r2SCAN gives tetragonal V2Ni9Pd (P4/mmm, No. 123) a cell volume per atom of 11.1 Å3/atom.

r²SCAN+rVV10 predicts that TcBr4 (Pbca) has a b-axis hole mass mh,b of 13 m₀ and a hole effective mass along [001] of 17 m₀.

r2SCAN predicts that monoclinic CsN3S2O4 (P2_1/c, No. 14) has a zz component of the Cs electric-field-gradient tensor in its principal axis system of -3.21 ×10²¹ V/m², a ηQ(Cs) of 0.80, a magnitude of CQ(Cs) of 0.266 MHz and a position of the highest-frequency peak in the cesium NQR spectrum of 0.053 MHz.

HSE06 gives monoclinic CaAg2US4 (Cm, No. 8) a calculated direct gap Eg^dir of 1.66 eV.